{"compound": "Ga2InP3", "space_group": "Pmn2_1", "system": "neutral indium-on-gallium antisite (In(Ga)) (site 2 of 2), 24-atom host supercell", "method": "RS-DDH", "calculated largest Eg near the Fermi energy [eV]": 1.856, "calculated occupied-unoccupied gap [eV]": 1.856}
{"compound": "Cu5Au4Ni", "space_group": "P4/mmm", "method": "PET-OMat-S (machine-learned potential)", "remark": "without LO-TO splitting", "highest Γ-point phonon frequency [cm-1]": 233}
{"compound": "(110) AlWO4 surface", "space_group": "C2/m", "system": "film thickness 4.8 Å", "method": "HSE06", "calculated Eg^dir [eV]": 2.174}
{"compound": "NiAs-type MgTe", "space_group": "P63/mmc", "system": "Sr substituting for Mg, 1 in 24", "method": "HSE06", "calculated largest Eg near the Fermi energy [eV]": 1.592, "calculated occupied-unoccupied gap [eV]": 1.592, "experiment": "undoped MgTe (phase not stated): band gap = 3.6 eV"}
{"compound": "(110) Pd3RhSc4 surface", "space_group": "P4/mmm", "system": "film thickness 9.1 Å", "method": "r²SCAN+SOC", "vacuum work function [eV]": 3.70}
{"compound": "vysotskite (PdS)", "system": "substitutional nickel impurity at the palladium site (Ni(Pd)) (site 3 of 3), 1 of 16 replaced", "method": "HSE06", "calculated largest Eg near the Fermi energy [eV]": 0.882, "calculated occupied-unoccupied gap [eV]": 0.882, "experiment": "undoped PdS (P42/m): band gap = 1.6 eV"}
{"compound": "RhTa2C", "space_group": "R-3m", "system": "substitutional molybdenum impurity at the tantalum site (Mo(Ta)), 1 of 14 replaced", "method": "LDA", "remark": "doubtful: it includes the strain energy of another functional's geometry", "substitutional energy [eV]": 0.87}
{"compound": "CrIr2Zn", "space_group": "P4/mmm", "system": "neutral H interstitial, 32-atom cell", "method": "PBEsol", "electronic DOS in a window of about ±0.4 eV centered on the Fermi energy [states/eV per atom]": 0.688}